a-Hf-Y-Al-O-N (cation ratio Hf:Y:Al = 60:30:10, N/(N+O) = 0.5) | r2SCAN+rVV10 (remark: a learned potential made the glass) | harmonic vibrational heat capacity per unit mass at 500 K 0.344 J/(g K) | harmonic vibrational heat capacity per unit mass at 600 K 0.355 J/(g K)
amorphous Fe56Nb20B13Ga11 | r2SCAN meta-GGA (remark: a learned potential made the glass) | harmonic vibrational heat capacity per unit mass at 100 K 0.216 J/(g K) | harmonic vibrational heat capacity per unit mass at 150 K 0.292 J/(g K) | harmonic vibrational heat capacity per unit mass at 200 K 0.334 J/(g K) | harmonic vibrational heat capacity per unit mass at 250 K 0.360 J/(g K) | harmonic vibrational heat capacity per unit mass at 300 K 0.376 J/(g K) | harmonic vibrational heat capacity per unit mass at 400 K 0.394 J/(g K)